Calculated properties

According to ωB97M-V//ωB97X-D3(BJ), the gas-phase dissociative ionization e⁻ + Pt(MeCp)Me2(NH2) → PtMe2(NH2)⁺ + MeCp + 2 e⁻ (remark: not checked against measurements) has a reaction threshold energy from thermochemistry at 0 K of 9.94 eV.

According to optB88-vdW//rev-vdW-DF2, the reaction MoCp(CO)2(NO)* → MoCp(CO)(NO)* + CO* on Mo(111) (remark: the same calculation in rev-vdW-DF2 missed its lab check; an adsorbate's ring lies on the surface, and has nearly left its metal; it probably has a faster way to split) has a barrier height from the adsorbed reactant to the transition state of 0.12 eV.

According to DFT-r2SCAN, a free-standing 0.81 nm diameter [2-1-10] nanowire of Ta2N (P-3m1) (12 atoms per repeat, as Ta8N4, 300 K, current along the wire) (remark: not checked against measurements; magnetic here, unlike the bulk, perhaps spuriously) has a ballistic conductance Gb with EF shifted by -0.2 eV of 3.30 G₀, a ballistic conductance Gb with EF shifted by -0.1 eV of 2.51 G₀, a ballistic conductance Gb with EF shifted by +0.1 eV of 2.64 G₀ and a ballistic conductance Gb with EF shifted by +0.2 eV of 4.46 G₀.

According to DFT-r2SCAN, an In atom (bonded to 7 O; 3.89 Å from the defect) at interstitial H (charge -1; as H on metal; nearest metals In at 1.8 Å, Zn at 2.2 Å, Zn at 2.5 Å, In at 2.7 Å and In at 3.0 Å) in a-In-Zn-O (cation ratio In:Zn = 2:1) (remark: not checked against measurements; a learned potential made the glass; usually not the lowest form at this charge; includes a lasting rearrangement of the glass; without the cell's charged background, about 0.2 eV higher per unit of positive charge; with the core hole its sign may differ) has an initial-state indium 1s core-electron binding energy minus its mean value in the film without defects of 0.13 eV and a defect-induced initial-state shift in the In 1s binding energy of the same atom of 0.03 eV.

According to r²SCAN+rVV10, a w-Al₀.₆₇Sc₀.₃₃N(0001) capacitor (Mo(110) electrodes, shorted, V = 0) (8 cation planes thick, ordered alloy with zigzag chains of the rarer cation, bcc Mo strained to fit the film, abrupt single-domain model, with 1 N removed and 1 O added for each outermost cation at its top interface, polarized toward the top interface, at the interface that the polarization points toward) (remark: not checked against measurements; the film reconstructed here) has an areal density of Al(film)–Mo(electrode) contacts of 24.1 per nm², a minimum Al(film)–Mo(electrode) interatomic distance d_min of 2.51 Å, an average Al(film)–Mo(electrode) contact distance of 2.86 Å, an areal density of Sc(film)–Mo(electrode) contacts of 14.5 per nm², a minimum Sc(film)–Mo(electrode) interatomic distance d_min of 2.81 Å and an average Sc(film)–Mo(electrode) contact distance of 3.21 Å.

At the harmonic transition-state theory on r²SCAN+rVV10//rev-vdW-DF2 level, the reaction CH3CH2I* → CH2CH2I* + H* on Ru(0001) precovered with 1.3 cod per nm² (1.59 nm² cell, cod: 1,5-cyclooctadiene) (remark: the same calculation in rev-vdW-DF2 missed its lab check on clean surfaces' barriers; the saddle is mainly another motion than the bond's breaking; may be too fast, as any rise to the separated fragments isn't counted; a reactant or product has no intact minimum; further bonds break past the saddle) shows a log10(kf/s⁻¹) at 200 °C of 12.3, a log10(kf/s⁻¹) at 300 °C of 12.4 and a log10(kf/s⁻¹) at 400 °C of 12.5.

At the DFT-HSE06 level, the carbon–chlorine complex (C_{Si}–Cl_{C}) in 4H-SiC (4H polytype, charge +2, spin 1/2, on the hexagonal site of Si and the quasi-cubic site of C, about Cs symmetry, nucleus: C with 3 C at 1.56 to 1.57 Å, part of the defect and with the most spin) shows an A(¹³C) principal value (smallest in magnitude) of 41.8 MHz, a middle principal component of the carbon-13 HFC tensor (ordered by magnitude) of 41.9 MHz, a largest-magnitude principal value of the ¹³C hyperfine tensor of 225 MHz and a core-polarization contribution to the ¹³C isotropic hyperfine coupling constant of -73.7 MHz.

At the r²SCAN+rVV10 level, one Ti atom adsorbed on 4% biaxially tensile-strained free-standing pristine monolayer 1H-WSe₂ (remark: this method missed its lab check; may not be converged) shows an ETS − E_free atom for penetration through the sheet of -1.60 eV and an E_f of the penetration transition state (μ_Ti = bulk Ti) of 3.28 eV.

At the rev-vdW-DF2//r²SCAN+rVV10 level, the etch step *Al + *OH + HF(g) + HF(g) → *Al-F + HF(g) + H2O(g) (HF turning OH into H2O, with a second HF as the proton's relay) on AlN(101̄0) with coadsorbed OH (one on each surface Al) and H (one on each surface N) (0.93 nm² cell) (remark: not checked against measurements; the surface is metastable, as it has a lower form) shows a ΔE‡ relative to the adsorbed reactants of 0.39 eV, a ΔE‡ measured from the separated reactants of -1.08 eV, an activation energy of the reverse reaction starting from the adsorbed products of 0.23 eV and an overall energy barrier (largest increase from any state to a subsequent one, including desorption) of 1.07 eV.

At the DFT-r2SCAN level, the nitrogen–silicon complex (N_{P}–Si_{In}) in zinc-blende InP (charge +1, C3v symmetry, local vibrational mode: the 6th highest of 6, 2-fold degenerate, in a phonon gap) (remark: its lab check passed, but had no case like this) shows a ²⁸Si→³⁰Si isotope shift of the harmonic frequency for the defect's Si atom of -2.0 1/cm and a Δω_harm (¹⁴N → ¹⁵N at the defect N) of -0.8 1/cm.

According to PBE0-D3(BJ)//ωB97X-D3(BJ), the gas-phase protolysis Ru(CH3)Cp(CO)2 + CH3OH → Ru(CH3O)Cp(CO)2 + CH4 (remark: the same calculation in ωB97M-V missed its lab check on activation energies) has a TS enthalpy at 298 K relative to separated reactants (singlet pathway, step 1 of 2) of 142.9 kJ mol⁻¹.

At the DFT-r2SCAN level, orthorhombic Pmc2₁ MgZnO₂ with Al at 2.6×10²¹ cm⁻³ on 12.5% of Mg sites (ordered alloy, periodic array of neutral dopants, at the undoped r2SCAN lattice, no spin-orbit coupling) (remark: not checked against measurements) shows an EF − E_CBM of 1.561 eV.